First-principles data

| compound | case | theory | remark | result |
|---|---|---|---|---|
| otherwise H-covered Si(001)-2×1 with rebonded SB steps | reaction Ge2H6(g) → GeH3* + GeH3* (dissociative adsorption; GeH3 goes to the Ge atom and GeH3 to the Si atom) at two neighbouring rebonded atoms at a step's foot (bare Si and bare Ge), 4.73 nm² cell | r2SCAN+rVV10 | this method missed its lab check on barriers | surface reaction barrier from the adsorbed reactant, E_act 0.56 eV; saddle-point energy relative to the separated reactants -0.05 eV |
| α-cristobalite SiO2(101) with 4.9 single silanols per nm² | reaction O-SiH2I* + H → O-SiH2* + HI (ligand's removal by a hydrogen atom; following O-H* + SiH2I2 → O-SiH2I* + HI; the grafted Si is bonded to one O of the surface), 1.63 nm² cell | HSE06-D3(BJ)//r2SCAN+rVV10 with a ωB97M-V cluster correction | not checked against measurements; no saddle was found | E(TS) − E(adsorbed reactants) 0.36 eV; overall barrier Eb (biggest climb from any state to a downstream state, up to and including desorption) 0.48 eV |
| Cl-terminated Si(001)-(2×1) with rebonded SB steps | reaction H2(g) + Cl* → H* + HCl(g) (exchange with a surface group; the two bonds swap partners) at a surface Si atom that is rebonded to a step, 4.73 nm² supercell | RPBE//r2SCAN+rVV10 | not checked against measurements | surface reaction barrier from the adsorbed reactant, E_act 2.16 eV; saddle-point energy relative to the separated reactants 2.28 eV; energy barrier of the reverse surface reaction, from adsorbed products 1.05 eV |
| β-Si3N4(0001) with 6.0 NH2 and 6.0 NH per nm² | reaction N-SiH(NMe2)2* + H → N-SiH(NMe2)* + HNMe2 (ligand's removal by a hydrogen atom; following N-H* + SiH(NMe2)3 → N-SiH(NMe2)2* + HNMe2; the grafted Si is bonded to one NH of the surface), 1.50 nm² cell | HSE06-D3(BJ)//r2SCAN+rVV10 | not checked against measurements; the saddle covers only part of the step | surface reaction barrier from the adsorbed reactant, E_act 0.18 eV; saddle-point energy relative to the separated reactants 0.11 eV; energy barrier of the reverse surface reaction, from adsorbed products 0.14 eV; max(Ej − Ei) over all states i and later states j of the reaction path, including the desorbed state 0.18 eV |